Computed values

1. tetragonal Ba2Ca2Ag4TeS3F4 (I4mm): SevenNet-l3i5 (machine-learned potential) E_f -1.97 eV/atom
2. monoclinic Ca6Mg5Al (C2/m), point defect Mn_Mg (site 1 of 3), 1 in every 10 substituted: rev-vdW-DF2 (remark: doubtful: it includes the strain energy of another functional's geometry) substitutional energy 1.58 eV